{"compound": "MgZn3Se4", "space_group": "P-43m", "system": "P substituting for Se, 1 in 16", "method": "r²SCAN", "lattice parameter a [Å]": 5.723, "average distance from the dopant site to its 4 nearest neighbors [Å]": 2.355, "relative change in mean atomic volume [%]": -0.702}